formula, symmetry, case, theory, result
Y₆NbSe₁₂, No. 148, -, DFT-PBEsol, D(E) averaged from about 0.4 eV below to about 0.4 eV above E_F 0.456 states/eV per atom; Hill-averaged shear modulus G_H 11.81 GPa; E_VRH 33.16 GPa; elastic stiffness constant C11 81.23 GPa; elastic stiffness constant C12 58.56 GPa; elastic stiffness constant C13 38.93 GPa
TiCu2Al, Fm-3m, +0.8% biaxial strain in the (001) plane, HISS, frequency of the lowest Γ-point optical mode (negative values denote imaginary frequencies) 148.7 cm^-1
CuC₂N₂Te₂, No. 2, -, TASK, calculated VBM–CBM gap 0.00 eV
Sr₂PtH₄, No. 139, -1% biaxial strain in the (001) plane, r2SCAN+D3(BJ), calculated VBM–CBM gap 1.24 eV